HSE06-D3(BJ)//r2SCAN+rVV10 with a ωB97M-V cluster correction gives the reaction O-ZnMe* + NH3 → O-Zn(NH2)* + CH4 (co-reactant's ligand exchange; following O-H* + ZnMe2 → O-ZnMe* + CH4; the grafted Zn is bonded to one O of the surface) on (101) surface of α-cristobalite SiO2 with 4.9 Q³ silanols per nm² (1.63 nm² supercell) (remark: r2SCAN+rVV10 missed its lab check on barriers) an intrinsic activation energy (adsorbed state to transition state) of 1.17 eV, a saddle-point energy relative to the reactant asymptote of 0.24 eV, an Eb,rev from an intermediate state of 1.49 eV and an effective barrier with desorption included (largest climb from any state to a later one along the reaction path) of 1.17 eV.
r2SCAN+rVV10 predicts that the etch step (*N)2(*NH)Si(OH) + H2O(g) → (*N)2Si(OH)2···*NH2 (H2O adding across the Si-N back bond (to *NH), with a neighbouring group of the surface as the proton's relay) on amorphous Si3N4 with 4.3 NH2 and 4.3 NH per nm² (at the Si that starts bonded to O at 1.64, N at 1.71, N at 1.79 and N at 1.86 Å, 1.16 nm² cell) (remark: this method missed its lab check on barriers; its edge-sharing tetrahedra may be unusually reactive; one patch of a glass that a learned potential made; one site of one small amorphous model; other bonds change too; the surface is metastable, as it has a lower form) has a barrier height ΔE‡ above the adsorbed pre-reaction complex of 2.63 eV, a saddle-point energy relative to the separated-reactant asymptote of 1.87 eV and an activation energy of the reverse reaction of 4.40 eV.
HSE06-D3(BJ)//r2SCAN+rVV10 with a ωB97M-V cluster correction gives the etch step (*Ge)GeHF2 + HCl(g) → *GeH + GeHClF2(g) (HCl breaking the last Ge-Ge back bond) on Ge(111), with one H on each top Ge atom (1.25 nm² cell) (remark: r2SCAN+rVV10 missed its lab check on barriers) a barrier height ΔE‡ above the adsorbed pre-reaction complex of 1.88 eV, a saddle-point energy relative to the separated-reactant asymptote of 1.61 eV and an energy barrier for the back reaction from the adsorbed product complex of 1.81 eV.
RPBE//r2SCAN+rVV10 predicts that the reaction SiH2Cl* → SiH2* + Cl* (decomposition of an adsorbed fragment; the group's Cl moves to a surface Ge atom that is three or more bonds from its site, and its Si atom bonds to a surface Ge atom that is two bonds from its site) at the two atoms of one dimer (Ge-SiH2Cl and Ge-Cl) on otherwise clean Si(001)-2×1, with its top layer of Ge (2.36 nm² cell) (remark: r2SCAN+rVV10 missed its lab check on barriers; the reference surface relaxed to a lower form) has an activation energy Ea of 0.93 eV.
HSE06-D3(BJ)//r2SCAN+rVV10 gives the etch step (*Si)3Si(OH) + HCl(g) → (*Si)3SiCl + H2O(g) (HCl replacing OH) on Si(111) surface with each topmost Si atom capped by a single OH (1.15 nm² surface cell) (remark: r2SCAN+rVV10 missed its lab check on barriers; a higher saddle may lie on the way; the saddle covers only a later part of the step) a barrier height ΔE‡ above the adsorbed pre-reaction complex of 0.62 eV.